According to r2SCAN, FeRh4Ge2 (R-3m) has a spectral reflectance R(λ) at 450 nm of 51 %, a spectral reflectance R(λ) at 550 nm of 55 %, a spectral reflectance R(λ) at 633 nm of 56 % and a spectral reflectance R(λ) at 650 nm of 55 %. At the r2SCAN level, trigonal HfMn9Zr2 (P3m1, #156) shows a bulk resistivity times mean free path along the axis where the product is largest of 59.6 ×10⁻¹⁶ Ω m². According to r2SCAN, tetragonal MnW4 (I4/m, #87) has a ⟨μ_spin(Mn)⟩ including induced moments of 2.34 μB. At the r2SCAN+rVV10 level, cubic Au3Bi4Nd3 (I-43d, #220) (remark: 4f levels left out) shows an E_above_hull of 0.0 meV atom⁻¹, a density ρ of 11.6 g/cm3 and a ΔHf (incl. SOC) of -0.829 eV/atom.